Computed values

At the B1WC level, rhombohedral ordered In0.2Ga0.4Al0.4N [R3m] shows a calculated smallest direct gap of 2.003 eV. According to HLE17, tetragonal ordered AlAs0.25Sb0.75 [P-4m2] ([100] axis strained uniaxially by -2%) has a calculated smallest direct gap of 1.369 eV. According to rev-vdW-DF2, trigonal ordered Hf0.25Zr0.25Ti0.5S2 [P3m1] ([11-20] axis strained uniaxially by -2%) has a calculated smallest direct gap of 0.377 eV. According to SOGGA11-X, hexagonal Ag1 O2 Y1 [P63/mmc] (pressure: 12 GPa) has a calculated smallest direct gap of 6.349 eV. At the DD-PBE0 level, GaAlS2Se [Cm] shows a calculated smallest direct gap of 3.237 eV. At the HSE06 level, orthorhombic ordered In0.75Al0.25P0.5Sb0.5 [Pmm2] shows a calculated smallest direct gap of 0.787 eV. According to SCAN0, orthorhombic ordered In0.5Ga0.5P0.5Sb0.5 [Pmm2] ([100] axis strained uniaxially by +3%) has a calculated smallest direct gap of 1.442 eV. At the GW (G0W0@HSE06) level, rhombohedral Ag1 Ca2 I1 O6 [R3] ([1-100] axis strained uniaxially by +4.5%) shows a calculated smallest direct gap of 3.960 eV. At the DD-RSH-CAM level, hexagonal Al1 H1 Na1 P1 [P63mc] shows a calculated smallest direct gap of 4.221 eV. According to HSE06, tetragonal Bi1 Li1 O1 Se1 [P4/nmm] (-2.25% (001) biaxial strain) has a calculated smallest direct gap of 2.403 eV. According to B3LYP, RbNaMgO2 [C2/c] (+1.5% biaxial strain in the (001) plane) has a calculated smallest direct gap of 4.404 eV, an energy relative to the unstrained cell of 1.943 meV/atom and a mean in-plane stress, positive in tension of 1.358 GPa. At the PBEsol level, wurtzite GaN [P63mc] (-1.2% uniaxial strain along [11-20]) shows a calculated smallest direct gap of 1.880 eV. Experimentally, unstrained GaN (2H, P63mc) has a band gap of 3.4 eV.